Simulation summary

V4W3Fe (P4/mmm) by r2SCAN -> magnitude of the Fe spin magnetic moment with spin-orbit coupling 2.38 μ_B